DFT results

B2 ZnZr | derived from the RPA on formation and cohesion (on r2SCAN's orbitals) | compound E_f per Zn atom (RPA): -0.61 eV